DFT results

At the rev-vdW-DF2 level, the band of the Si-As stretch of AsH2 bonded to Si (mixed with the motion of the slab's own bonds; one mode per cell) at the reacting site after the step AsH3(g) → AsH2* + H* (at the two atoms of one dimer (bare Si and bare Ge)) on clean Si(001)-2×1 (2.4 nm² cell) (remark: the product may have lower forms; less sure, as it couples to atoms that were held) shows a band position (harmonic approximation) of 388 1/cm.
At the r2SCAN+rVV10 level, the band of the symmetric Hf-C stretch of CH bonded to two C and Hf (mixed with the skeletal bend at N bonded to two C and Hf; skeletal bend at HfH bonded to five C, N and O; 2 modes per cell) at the reacting site after the step O-Hf(C5H5)(NMe2)2* → O-HfH(C5H5)(NMe2)* + MeN=CH2 (earlier: HfCp(NMe2)3 binds at O-H and loses NMe2 as HNMe2) on alpha-cristobalite SiO2 (101) surface carrying 4.9 × 10¹⁴ single silanols/cm² (1.6 nm² cell) (remark: such values missed their lab check in r2SCAN+rVV10; the product may have lower forms; less sure, as it couples to atoms that were held) shows an intensity-weighted centroid of the harmonic frequencies of 308 1/cm and a harmonic frequency of the deuterated isotopologue (D replacing H) of 285 1/cm.